[Sn(C10H12N2O8)]2- (solvent: water), roughly trigonal prismatic, singlet, ligand bound by 2 amine N and 4 carboxyl O; ligand, in any protonation state: ethylenediaminetetraacetate by B3LYP-D4/C-PCM with 12 explicit outer waters -> mean Sn–O_carboxyl distance 2.536 Å, average Sn–N(amino) bond distance 2.498 Å, H-bond count with outer waters (solute as donor) 0.00, no. of H-bonds accepted from outer H₂O 10
[Sn(C2H3O2)(OH)(H2O)2] in water, seesaw, singlet, ligand bound by 1 carboxyl O; ligand, in any protonation state: acetate by B3LYP-D4/C-PCM with 12 explicit outer waters -> mean Sn–O_carboxyl distance 2.227 Å, average tin–hydroxide bond distance 2.122 Å, mean Sn–O(water) bond distance 2.538 Å, H-bond count with outer waters (solute as donor) 4, no. of H-bonds accepted from outer H₂O 4